{"formula": "Y8Ni8RuBi7", "sg": "F-43m", "xc": "r²SCAN", "formation energy per atom [eV per atom]": -0.60}